B3LYP-D4/C-PCM run on the second transition state in the aqueous oxidation of the Si-Si bond of SiH(OH)2-SiH3 (a cluster model of silicon) by H2O2 with HF, 3 further explicit waters, etchant at 1 mol/L, its parts already together, multistep oxidation; at this point: Si-O forms, Si-Si breaks, O-O breaks and 2 H transfers finished: r(Si–Si_leaving) = 2.462 angstrom, absolute value of the imaginary frequency = 390 1/cm